Simulation summary

compound & case & functional & remark & result \\
\hline
amorphous In-Ga-Zn oxide (In:Ga:Zn = 10:1:1) & metal atom (of those within 4 Å) whose 1s level changes most at interstitial H (charge +1) & HSE06 ΔSCF on r2SCAN geometries & not checked against measurements; a learned potential made the glass; some sites aren't minima in HSE06; some sites include a lasting rearrangement of the glass & site-to-site variation (1σ) in the In 3d core-level shift across the 22 sites where the atom in question is In 0.28 eV \\
a-In–Ga–Zn–O with cation ratio In:Ga:Zn = 2:1:1 & nearest metal to an H on metal at interstitial H (charge -1) & HSE06 ΔSCF on r2SCAN geometries & not checked against measurements; a learned potential made the glass; some sites aren't minima in HSE06; some sites include a lasting rearrangement of the glass; most sites probably have a lower form & site-to-site variation (1σ) in the In 3d core-level shift across the 14 sites where the atom in question is In 0.24 eV \\
amorphous In-Ga-Zn oxide (In:Ga:Zn = 5:1:6) & nearest metal to an H on metal at an O vacancy holding one H (charge -1; with two electrons trapped on metals) & HSE06 ΔSCF on r2SCAN geometries & not checked against measurements; a learned potential made the glass; most sites may ionize in a larger cell; some sites include a lasting rearrangement of the glass; most sites are probably less stable than at charge +1 & site-to-site variation (1σ) in the In 3d core-level shift across the 8 sites where the atom in question is In 0.23 eV \\
a-In–Ga–Zn–O with cation ratio In:Ga:Zn = 1:1:4 & metal atom (of those within 4 Å) whose 1s level changes most at interstitial H (charge +1) & LAK ΔSCF on r2SCAN geometries & not checked against measurements; a learned potential made the glass; most sites include a lasting rearrangement of the glass & site-to-site variation (1σ) in the In 3d core-level shift across the 5 sites where the atom in question is In 0.31 eV \\
a-In–Ga–Zn–O with cation ratio In:Ga:Zn = 3:1:1 & metal atom (of those within 4 Å) whose 1s level changes most at an O vacancy (charge +2) & HSE06 ΔSCF on r2SCAN geometries & not checked against measurements; a learned potential made the glass; some sites aren't minima in HSE06; some sites include a lasting rearrangement of the glass & site-to-site variation (1σ) in the In 3d core-level shift across the 23 sites where the atom in question is In 0.30 eV \\